AgRhS2O8 (#12), electron transport / r²SCAN + spin-orbit coupling / Seebeck coefficient at 900 K (doping 1e+18 per cm³) -798 μV/K / Seebeck coefficient at 900 K (doping 1e+19 per cm³) -605 μV/K / Seebeck coefficient at 900 K (doping 1e+20 per cm³) -406 μV/K / Seebeck coefficient at 900 K (doping 1e+21 per cm³) -207 μV/K
CsMnS3 (P-1) / r²SCAN+rVV10 / vibrational free energy (50 K) 33 meV/atom / vibrational free energy (100 K) 27 meV/atom / vibrational free energy (200 K) 5 meV/atom / vibrational free energy (298 K) -27 meV/atom / vibrational free energy (600 K) -169 meV/atom / vibrational free energy (1000 K) -416 meV/atom
CaIn2As2 (R-3m) / r²SCAN + spin-orbit coupling (remark: The undoped crystal's own electrons and holes change the coefficient by 10 μV/K or more up to 10¹⁸ per cm³ at 600 K and up to 10¹⁹ at 900 K, and the second set's often at heavier doping and lower temperature too. Those values hang on the gap, and on giving electrons and holes the same relaxation time. r2SCAN usually makes a gap too narrow. HSE06 gives these bands a gap of 0.45 eV) / undoped carriers of each sign (300 K) 3.5e+15 per cm³ / undoped carriers of each sign (600 K) 2.9e+17 per cm³ / undoped carriers of each sign (900 K) 2.2e+18 per cm³
Al2CS (#122), valence-band holes / HSE06 + spin-orbit coupling / Seebeck coefficient at 300 K (doping 1e+18 per cm³) 617 μV/K / Seebeck coefficient at 300 K (doping 1e+19 per cm³) 420 μV/K / Seebeck coefficient at 300 K (doping 1e+20 per cm³) 230 μV/K / Seebeck coefficient at 300 K (doping 1e+21 per cm³) 95 μV/K
SnSc3B (#221) / PBEsol + spin-orbit coupling / electron phonon coupling lambda 0.16 / three lowest branches share of lambda 6 % / superconducting temperature 0.00 K / superconducting temperature anisotropic 0.00 K / Sommerfeld coefficient with phonon enhancement 4.1 mJ/(K² mol of formula units) / states of both spins at Fermi level 0.30 per eV per atom
FeTbC2 (#38) / r²SCAN / nearest neighbours (C–C) 1.41 Å / nearest neighbours (Fe–C) 1.92 Å / nearest neighbours (Tb–C) 2.61 Å
Sr3(BO3)As (P63/mmc) / r²SCAN / electronic permittivity 4.55 / ionic permittivity 6.95 / refractive index 2.13 / birefringence 0.088 / reflectance below the gap 0.131 / electronic polarisability 20.3 Å³ per formula unit
SnTiO3 (#11), valence-band holes / HSE06 + spin-orbit coupling / Seebeck coefficient at 600 K (doping 1e+18 per cm³) 659 μV/K / Seebeck coefficient at 600 K (doping 1e+19 per cm³) 461 μV/K / Seebeck coefficient at 600 K (doping 1e+20 per cm³) 266 μV/K / Seebeck coefficient at 600 K (doping 1e+21 per cm³) 99 μV/K
Sn3PdIr2Sc3 (#189) / PBEsol + spin-orbit coupling / resistivity at 300 K (a) 120 μΩ cm / resistivity at 300 K (c) 24 μΩ cm
V(C4O4)F·2H2O (#14) / r²SCAN+U+rVV10 (remark: has imaginary modes; without LO-TO splitting) / highest zone-center phonon 3353 cm-1
TiV2O7 (Pa-3) / r²SCAN / mean on site force constant (Ti) 280 N/m / mean on site force constant (V) 767 N/m / mean on site force constant (O) 238 N/m
Ca2TiSnSi2O10 (P-1) / r²SCAN / theoretical band gap 3.69 eV
Sr3Ga2P4 (C2/c), electrons / r²SCAN + spin-orbit coupling / highest power factor over relaxation time (with a coefficient of at least 100 microvolt per K, 300 K) 16 ×10¹⁰ W/(m K² s)
Te2O3F2 (#2), electron transport / r²SCAN + spin-orbit coupling / Seebeck coefficient at 300 K (doping 1e+18 per cm³) -564 μV/K / Seebeck coefficient at 300 K (doping 1e+19 per cm³) -368 μV/K / Seebeck coefficient at 300 K (doping 1e+20 per cm³) -187 μV/K / Seebeck coefficient at 300 K (doping 1e+21 per cm³) -67 μV/K
anti-bixbyite magnesium nitride, electron transport / r²SCAN + spin-orbit coupling / Seebeck coefficient at 900 K (doping 1e+18 per cm³) -443 μV/K / Seebeck coefficient at 900 K (doping 1e+19 per cm³) -250 μV/K / Seebeck coefficient at 900 K (doping 1e+20 per cm³) -94 μV/K
Pt3NiLa2Si4 (#115) / r²SCAN / resistivity at 300 K (a) 38 μΩ cm / resistivity at 300 K (c) 140 μΩ cm